First-principles data

At the r2SCAN+U level, MgV<sub>2</sub>P<sub>2</sub>O<sub>10</sub>H<sub>2</sub> (space group P-1, no. 2) shows a 3d orbital population per V atom (occupied states) of 3.1, a DOS-weighted average of E − E<sub>VBM</sub> over occupied V 3d states of -2.24 eV, a 1s orbital population per H atom (occupied states) of 0.3, a DOS-weighted average of E − E<sub>VBM</sub> over occupied H 1s states of -7.10 eV, a 3p orbital population per P atom (occupied states) of 1.0 and a DOS-weighted average of E − E<sub>VBM</sub> over occupied P 3p states of -6.71 eV.

At the r2SCAN meta-GGA level, InRh<sub>4</sub>Ca<sub>2</sub>Ge<sub>3</sub> (space group P-4m2, no. 115) shows a 4s orbital population per Ge atom (occupied states) of 1.4, an occupied Ge 4s band center relative to the Fermi level of -9.26 eV, a 4p orbital population per Ge atom (occupied states) of 2.9 and an occupied Ge 4p band center relative to the Fermi level of -3.59 eV.

At the r2SCAN meta-GGA level, ScS (space group P6<sub>3</sub>/mmc, no. 194) shows a 3d orbital population per Sc atom (occupied states) of 2.0, an occupied Sc 3d band center relative to the Fermi level of -3.55 eV, a 3p orbital population per S atom (occupied states) of 4.8 and an occupied S 3p band center relative to the Fermi level of -5.56 eV.

At the r2SCAN+U+rVV10 level, TlMgMnCl5 (space group C2/c) shows a 6s orbital population per Tl atom (occupied states) of 2.0, a DOS-weighted average of E − E<sub>VBM</sub> over occupied Tl 6s states of -2.72 eV, a 6p orbital population per Tl atom (occupied states) of 0.7, a 3d orbital population per Mn atom (occupied states) of 5.2, a DOS-weighted average of E − E<sub>VBM</sub> over occupied Mn 3d states of -2.55 eV and a 3p orbital population per Cl atom (occupied states) of 5.6.

At the r2SCAN meta-GGA level, Ru<sub>7</sub>Zr<sub>4</sub>As<sub>6</sub> (space group Im-3m, no. 229) shows a 4p orbital population per As atom (occupied states) of 3.5 and an occupied As 4p band center relative to the Fermi level of -4.86 eV.

According to r2SCAN+rVV10, IrCo<sub>5</sub>La<sub>12</sub> (space group C2/m, no. 12) has a 5d orbital population per La atom (occupied states) of 2.2, an occupied La 5d band center relative to the Fermi level of -1.68 eV, a 4f orbital population per La atom (occupied states) of 0.2, an occupied La 4f band center relative to the Fermi level of -1.51 eV, a 3d orbital population per Co atom (occupied states) of 8.0 and an occupied Co 3d band center relative to the Fermi level of -1.62 eV.

At the r2SCAN+rVV10 level, InLaCl<sub>4</sub> (space group Pnma, no. 62) shows a 5d orbital population per La atom (occupied states) of 1.5, a 4f orbital population per La atom (occupied states) of 0.2, a DOS-weighted average of E − E<sub>VBM</sub> over occupied La 4f states of -3.00 eV, a 5s orbital population per In atom (occupied states) of 1.9, a DOS-weighted average of E − E<sub>VBM</sub> over occupied In 5s states of -2.07 eV and a 5p orbital population per In atom (occupied states) of 0.7.

According to r2SCAN meta-GGA, SrIn(PO4)2 (space group C2/m) has a 2p orbital population per O atom (occupied states) of 5.0 and an occupied O 2p band center relative to the Fermi level of -2.49 eV.

According to r2SCAN meta-GGA, Rh<sub>2</sub>VScSb<sub>2</sub> (space group Pmn2<sub>1</sub>, no. 31) has a 5s orbital population per Sb atom (occupied states) of 1.5, a DOS-weighted average of E − E<sub>VBM</sub> over occupied Sb 5s states of -10.13 eV, a 5p orbital population per Sb atom (occupied states) of 3.6 and a DOS-weighted average of E − E<sub>VBM</sub> over occupied Sb 5p states of -3.50 eV.

At the r2SCAN meta-GGA level, Li<sub>4</sub>TeO<sub>5</sub> (space group P-1, no. 2) shows a 5s orbital population per Te atom (occupied states) of 0.7, a DOS-weighted average of E − E<sub>VBM</sub> over occupied Te 5s states of -8.89 eV, a 5p orbital population per Te atom (occupied states) of 1.3, a DOS-weighted average of E − E<sub>VBM</sub> over occupied Te 5p states of -4.97 eV, a 2p orbital population per O atom (occupied states) of 5.2 and a DOS-weighted average of E − E<sub>VBM</sub> over occupied O 2p states of -1.95 eV.

According to r2SCAN meta-GGA, Al<sub>51</sub>Cr<sub>7</sub>Ca<sub>4</sub> (space group P-3m1, no. 164) has a 3d orbital population per Cr atom (occupied states) of 5.6, an occupied Cr 3d band center relative to the Fermi level of -1.88 eV, a 3p orbital population per Al atom (occupied states) of 2.2 and an occupied Al 3p band center relative to the Fermi level of -4.01 eV.

According to r2SCAN meta-GGA, RhCo<sub>2</sub>Ti<sub>3</sub> (space group P4/mmm, no. 123) has a 3d orbital population per Ti atom (occupied states) of 2.9, an occupied Ti 3d band center relative to the Fermi level of -2.48 eV, a 3d orbital population per Co atom (occupied states) of 7.8, an occupied Co 3d band center relative to the Fermi level of -2.76 eV, a 4d orbital population per Rh atom (occupied states) of 8.3 and an occupied Rh 4d band center relative to the Fermi level of -3.71 eV.

According to r2SCAN meta-GGA, GaCo<sub>2</sub>BiS<sub>6</sub> (space group P2<sub>1</sub>/m, no. 11) has a 6s orbital population per Bi atom (occupied states) of 1.9, a DOS-weighted average of E − E<sub>VBM</sub> over occupied Bi 6s states of -10.65 eV, a 6p orbital population per Bi atom (occupied states) of 2.2, a 3d orbital population per Co atom (occupied states) of 7.6, a DOS-weighted average of E − E<sub>VBM</sub> over occupied Co 3d states of -1.91 eV and a 4s orbital population per Ga atom (occupied states) of 1.0.

At the r2SCAN meta-GGA level, V5CrGa2 (space group I4/mmm) shows a 4p orbital population per Ga atom (occupied states) of 2.6 and an occupied Ga 4p band center relative to the Fermi level of -3.33 eV.

According to r2SCAN meta-GGA, Zn<sub>5</sub>Sr<sub>2</sub>Ge<sub>3</sub> (space group Ibam, no. 72) has a 3d orbital population per Zn atom (occupied states) of 10, an occupied Zn 3d band center relative to the Fermi level of -7.66 eV, a 4s orbital population per Ge atom (occupied states) of 1.7, an occupied Ge 4s band center relative to the Fermi level of -8.67 eV, a 4p orbital population per Ge atom (occupied states) of 4.0 and an occupied Ge 4p band center relative to the Fermi level of -2.80 eV.

According to r2SCAN meta-GGA, Sn<sub>3</sub>PtTi<sub>12</sub> (space group Pmmm, no. 47) has a 3d orbital population per Ti atom (occupied states) of 3.0, an occupied Ti 3d band center relative to the Fermi level of -1.29 eV, a 5d orbital population per Pt atom (occupied states) of 8.8, an occupied Pt 5d band center relative to the Fermi level of -4.07 eV, a 5s orbital population per Sn atom (occupied states) of 1.3 and an occupied Sn 5s band center relative to the Fermi level of -8.38 eV.